Compound & Space group & System & Theory & Remark & Result \\
\hline
MoVSe$_2$Te$_2$ & Pm, No. 6 & - & rVV10 & - & formation energy per atom -0.37 eV per atom \\
Co$_2$PdAl$_3$(110) slab & P4/mmm, No. 123 & 4.0 Å slab & HSE12s & doubtful & WF 4.58 eV \\
In2SeS & - & neutral Se vacancy in a sheet, 32-atom cell & HISS & doubtful & electron affinity 4.44 eV \\
Y$_3$Ru$_2$Zn & P4/mmm, No. 123 & - & PBEsol & - & lowest optical-branch frequency at the BZ center (negative for an imaginary mode) 69.22 1/cm \\